crystal  space group  experiment  method  incompressibility [GPa]
V2O5  #84  V2O5 (Pmmn): bulk modulus 50 GPa  r2SCAN+U+rVV10  83